DFT results

With DFT (LDA), we obtain for rhombohedral Zr4N3 (#160) (-0.8% (0001) biaxial strain) a strain energy of 2.121 meV/atom and a direction-averaged in-plane stress σip (positive for tension) of -3.678 GPa.